Within HSE06 on r²SCAN+rVV10 geometries, a free-standing (001) film of 6 cation layers cut from polar orthorhombic (Pca21) HfO2 (polar axis c, with 1 × (3 O replaced by 2 N) on each face per 26 Å² cell, faces named by its polarization as cut) (remark: not checked against measurements; the film left that phase as it relaxed, and what it became depends on the search) is found to have an excess energy per surface area (mean of both faces, relative to the crystal and free NH3 and H2O at 0 K) of 4.592 J/m², an energy relative to the bulk monoclinic (P21/c) phase and free NH3 and H2O at 0 K of 1324.1 meV per cation and a vacuum level at the polarization's positive face minus that at its negative face of 1.44 eV.